First-principles data

When a ferroelectric o-phase (Pca21) Hf0.5Zr0.5O2 (111) layer between two grounded Ru (0001) contacts (6 cation planes thick, ordered alloy, hcp Ru strained to fit the film, abrupt single-domain model, polarization counted from cubic fluorite, with Ta in place of all the outermost cations and 1/2 O added for each outermost cation at its top interface, polarized away from the top interface, at the interface that the polarization points away from) is calculated with r²SCAN+rVV10 (remark: not checked against measurements), the areal density of O(film)–Ru(electrode) contacts is 13.3 per nm², the minimum distance between O in the film and Ru in the electrode is 2.01 Å, the mean separation of film O and electrode Ru atoms in contact across the interface is 2.21 Å, the areal density of Ta(film)–Ru(electrode) contacts is 11.0 per nm², the minimum distance between Ta in the film and Ru in the electrode is 3.03 Å and the mean separation of film Ta and electrode Ru atoms in contact across the interface is 3.50 Å.